According to hybrid DFT (HSE06), Au3SnP7 (P21/m) has a computed minimum direct energy gap of 0.75 eV and a computed energy gap including spin-orbit interaction of 0.46 eV.

At the hybrid DFT (HSE06) level, CuIn$_{2}$AsTe$_{2}$ (I$\bar{4}$m2, tetragonal) shows a computed minimum direct energy gap of 0.63 eV and a computed energy gap including spin-orbit interaction of 0.42 eV.

At the hybrid DFT (HSE06) level, RhSbAs (P21/c) shows a computed minimum direct energy gap of 0.75 eV and a computed energy gap including spin-orbit interaction of 0.60 eV. As measured, it has a band gap of 0.4 eV (ceramic, 300 to 500 K, approximate thermal gap, sintered sample, resistivity vs temperature) and a band gap of 0.4 eV (ceramic, 300 to 500 K, thermal gap, approximate, resistivity vs temperature).

At the hybrid DFT (HSE06) level, Rb2In4O7 (P-31m) shows a computed minimum direct energy gap of 3.06 eV and a computed energy gap including spin-orbit interaction of 3.02 eV.

According to hybrid DFT (HSE06), cesium copper oxide (CsCu$_{3}$O$_{2}$) (P$\bar{3}$m1, trigonal) has a computed minimum direct energy gap of 2.97 eV, a computed energy gap including spin-orbit interaction of 2.85 eV, a D$_{calc}$ of 4.36 g/cm^3 and a formation energy ΔE$_{cp}$ relative to the most competing phases of -27 meV/atom.

At the hybrid DFT (HSE06) level, cesium yttrium zinc selenide (CsYZnSe$_{3}$) (Cmcm, orthorhombic) shows a computed minimum direct energy gap of 3.12 eV. As measured, it has a band gap of 2.29 eV (orthorhombic, single crystal, (001) face).

At the hybrid DFT (HSE06) level, Sb$_{16}$Se$_{21}$S$_{3}$ (P$\bar{1}$, triclinic) shows a computed minimum direct energy gap of 1.53 eV and a computed energy gap including spin-orbit interaction of 1.38 eV.

According to hybrid DFT (HSE06), Cu$_{2}$ZnSnTe$_{2}$Se$_{2}$ (C2, monoclinic) has a computed minimum direct energy gap of 0.67 eV, a D$_{calc}$ of 5.76 g/cm^3 and a formation energy ΔE$_{cp}$ relative to the most competing phases of 21 meV/atom.